{"compound": "W substituting for Ni at the Σ3 (111)[1-10] symmetric tilt grain boundary in CsCl-type NiAl", "system": "substituting for Ni 2.6 Å from the boundary plane, one solute atom per 0.57 nm²", "method": "DFT-r2SCAN", "remark": "not checked against measurements", "ΔE_seg from a substitutional site in bulk NiAl (negative = attractive) [eV]": -0.50}